Computed values

Compound	Case	Method	Remark	Minimum migration energy for one hop [eV]
an extra Sb atom in amorphous Ru50Zr50	relaxed from the largest voids, mean over sites	RPBE on r2SCAN geometries	the same calculation in r2SCAN missed its lab check; a learned potential made the glass; single hops understate the barrier to diffusion	1.13